DFT results

Formula & Case & Functional & Remark & Zn 2p chemical shift in binding energy, referenced to the average of all Zn sites in the defect-free film [eV] \\
\hline
amorphous GaZnO_x (Ga/Zn = 1/2) & Zn atom (neighbours O at 1.94, 1.95, 1.97 and 2.05 Å; nearest metal Zn at 2.74 Å), defect-free, quenched sample 5 & r2SCAN ΔSCF & not checked against measurements; a learned potential made the glass & 0.20 \\
amorphous InZnO_x (In/Zn = 1/1) & Zn atom (with a share of the trapped electrons; neighbours O at 1.86, 1.99 and 2.01 Å; nearest metal In at 2.66 Å; 5.62 Å from the defect) at interstitial H (charge -1; as a hydroxyl; nearest metals In at 2.5 Å, In at 2.7 Å, In at 2.8 Å, In at 2.8 Å and In at 3.1 Å) & LAK ΔSCF on r2SCAN geometries & not checked against measurements; a learned potential made the glass; it may ionize in a larger cell; metals trap two of the electrons, and in HSE06 such forms are almost never as stable as charge +1; without the cell's charged background, about 0.2 eV higher per unit of positive charge & -0.45 \\